Simulation summary

Mo_2 on clean TaC(100) (lowest form found, unreacted with the surface) was studied in RPBE (remark: the same calculation in r2SCAN+rVV10 missed its lab check), where its cluster binding energy per atom vs. separated adatoms on the surface (positive = bound) equals 0.98 eV, its energy cost of splitting off one atom as an isolated adatom equals 1.96 eV, its formation energy per atom relative to the bulk metal equals 1.87 eV and its cohesive energy per atom of the adsorbed cluster, including its bonding to the surface, vs. free atoms (positive = bound) equals 3.78 eV. gaseous SiMe3 (name: trimethylsilyl radical) was studied in binary-encounter-Bethe (BEB) theory on Hartree-Fock orbitals with an ωB97M-V threshold (remark: not checked against measurements), where its total electron impact ionisation cross-section at 50 eV equals 12.1 Å², its total electron impact ionisation cross-section at 70 eV equals 12.5 Å², its total electron impact ionisation cross-section at 100 eV equals 11.9 Å², its total electron impact ionisation cross-section at 200 eV equals 9.16 Å², its total electron impact ionisation cross-section at 500 eV equals 5.23 Å² and its total electron impact ionisation cross-section at 1000 eV equals 3.13 Å². Within r²SCAN+rVV10, the reaction [C2H3O2]* + Ru(EtCp)2 → EtCp* + [C2H3O2]Ru(EtCp) (Ru(EtCp)2 = bis(ethylcyclopentadienyl)ruthenium) at a full inhibitor layer of acetic acid (bound by AcOH + OH* → C2H3O2* + H2O; 3.4 per nm²) on amorphous WO3 with 4.1 OH/nm² (model of the native oxide on W) (1.46 nm² cell) (remark: not checked against measurements; from a constrained structure, not a true saddle; one patch of a glass that a learned potential made) is found to have a ΔE‡ relative to the separated reactants of 2.11 eV and an activation energy from the adsorbed state of 3.01 eV. Within HSE06 on r²SCAN+rVV10 geometries, polar orthorhombic (Pca21) HfO2 with Ba on 3.12% of the cation sites and compensating vacancies on 1.56% of the O sites ((001) film at +1% biaxial strain, one quasi-random Hf31BaO63 cell, uniform polarization reversal with the polar and spacer layers swapping roles) (remark: not checked against measurements; may be too low, as this method's own top may lie elsewhere) is found to have an activation barrier for ferroelectric switching of 25.5 meV per formula unit. an isolated neutral O–Ru atom pair (lowest electronic state found, relative to the separate atoms) was studied in scalar-relativistic ωB97M-V (remark: not checked against measurements), where its interatomic potential energy U(r) at r = 1 Å equals 32.42 eV, its interatomic potential energy U(r) at r = 1.1 Å equals 16.04 eV, its interatomic potential energy U(r) at r = 1.2 Å equals 6.504 eV, its interatomic potential energy U(r) at r = 1.3 Å equals 1.095 eV, its interatomic potential energy U(r) at r = 1.4 Å equals -2.088 eV and its interatomic potential energy U(r) at r = 1.5 Å equals -3.661 eV. Within DFT-r2SCAN, vacancy-mediated migration of tungsten in Ir in #225 (on Ir's site, paired with a vacancy of Ir) is found to have a Bader charge on W at the saddle point of 1.35 e, a m_W at the TS of 0.0 Bohr magnetons, a defect relaxation volume in the saddle-point configuration of -0.9 Å³ and a nearest tungsten-iridium distance at the transition state of 2.46 angstrom. A Ga atom (bonded to 4 O at 1.81 to 1.90 Å) (the lower in coupling of 2 such) in low-density non-crystalline InGaZnO4 (mass density 4.75 g/cm³) (defect-free, quenched sample 6) was studied in r²SCAN with semicore states (remark: such values missed their lab check; a learned potential made the glass), where its C_Q (e²qQ/h) of ⁷¹Ga equals -13.7 MHz. Within r²SCAN on r²SCAN+rVV10 geometries, a surface Rh atom (bonded to 9 Rh, and to Ge of the adsorbate; level with the adsorbate-free surface's top heavy atom) beside reacted GeCl4 (split into Ge (on Rh) and 4 × Cl (on Rh)) on clean Rh(111) surface (coverage 1.01 per nm²) (remark: other products may be lower) is found to have a Bader charge on Rh in the ground state of -0.16 e and a Q_Bader of Rh (final state, incl. core-hole charge) of -0.25 e. Within ωB97X-D3(BJ), the bimolecular gas-phase exchange In(CH3)3 + Si2H6 → InH(CH3)2 + CH3SiH2SiH3 is found to have an In-H distance (new bond, first product) of 1.74 angstrom, an In-H Mayer BO (bond formed, product 1) of 0.93, a charge on In in the first product from Hirshfeld population analysis of 0.55 e, a Si-C bond length in the second product (bond formed by the reaction) of 1.88 angstrom, a BO_Mayer(Si–C) of the new bond in product 2 of 1.11 and a Hirshfeld charge q(Si) at the reaction site of product 2 of 0.23 e. Within optB88-vdW//rev-vdW-DF2, the reaction MoH2Cp2* → MoH2(Cp)* + (Cp)* on Mo(110) precovered with 11.4 O per nm² (1.75 nm² cell) (remark: the same calculation in rev-vdW-DF2 missed its lab check on clean surfaces' barriers; the layer has a lower arrangement that the search missed; the barrier may be far too high, as the path may not begin at the reactant's lowest pose; the clean surface was searched harder than the layer; it binds differently on the clean surface) is found to have a TS energy shift, covered minus clean surface, gas-referenced of 4.06 eV. the reaction Al(C2H5)2(CH3)* → Al(C2H5)2* + CH3* on Al-terminated Al3Ti(110) was studied in harmonic transition-state theory on rev-vdW-DF2 (remark: this method missed its lab check on barriers), where its lg(k_fwd/s⁻¹) at 200 °C equals 12.4, its lg(k_fwd/s⁻¹) at 300 °C equals 12.4, its lg(k_fwd/s⁻¹) at 400 °C equals 12.4, its 300 °C reverse rate constant per site at unit coverages, log10(k/s⁻¹) equals 9.9 and its log10 of the probability of reaction per surface impingement from the gas at 300 °C equals 0.0. Within PBE0-D3(BJ)//ωB97X-D3(BJ), gaseous GeHEt (name: ethylhydridogermanium) (remark: not checked against measurements) is found to have an IE_v of 8.47 eV, an adiabatic ionization potential of 8.06 eV, an E(neutral) − E(anion) with both at the neutral equilibrium geometry of 0.80 eV, an EA_adiab of 0.88 eV and a vertical detachment energy of the anion of 0.92 eV. Within HSE06 (relaxed in HSE06), the F_O defect in a-In-Ga-Zn-O with a cation ratio of In:Ga:Zn = 5:1:6 (at an O site originally bonded to Zn at 1.90 Å, Zn at 1.93 Å, In at 2.09 Å) (remark: a learned potential made the glass; not checked against measurements; one site in one model; the ion has left its site, so it's more like an interstitial near a neutral vacancy; includes a lasting rearrangement of the glass) is found to have a (+/−) thermodynamic transition level below the conduction band edge of -0.96 eV. Within PBE0-D3(BJ), the gas-phase reaction GaMe2(NiPr2) → GaMe2(NHiPr) + propene (remark: not checked against measurements) is found to have a HTS − H_reactants at 298 K, single step of 264.7 kJ/mol and a single-step entropy of the transition state relative to the reactants at 298 K and 1 bar of 2 J/(mol K). The reaction O-H* + Mo(NtBu)2(NMe2)2 → O-Mo(NtBu)2(NMe2)* + HNMe2 (Mo(NtBu)2(NMe2)2 = bis(tert-butylimido)bis(dimethylamido)molybdenum) at a full inhibitor layer of trimethoxy(propyl)silane (bound by Si(nPr)(OMe)3 + H* → SiC5H13O2* + CH4O; 2.8 per nm²) on amorphous SiO2 surface bearing 4.1 OH groups per nm² (1.45 nm² cell, gas at 10 Pa) was studied in transition-state theory on optB88-vdW//r²SCAN+rVV10 (remark: not checked against measurements; from a constrained structure, not a true saddle; one patch of a glass that a learned potential made; the final products' energy is unknown; the slab has a lower form; with estimated vibrations), where its log10(net TOF / s⁻¹) at 150 °C, without competing reactions equals -58.3, its log10(net TOF / s⁻¹) at 250 °C, without competing reactions equals -48.7 and its log10(net TOF / s⁻¹) at 350 °C, without competing reactions equals -42.2. An O atom (bonded to 2 In and 2 Ga; 3.33 Å from the defect) at interstitial H (charge -1; as a hydroxyl; nearest metals Ga at 2.3 Å, Zn at 2.5 Å, Ga at 2.6 Å, In at 2.8 Å and In at 2.8 Å) in amorphous 3:2:1 indium-gallium-zinc oxide was studied in HSE06 on r²SCAN geometries (remark: such values missed their lab check; a learned potential made the glass; metals trap two of the electrons, and in HSE06 such forms are almost never as stable as charge +1; includes a lasting rearrangement of the glass), where its C_Q (e²qQ/h) of ¹⁷O equals -2.65 MHz.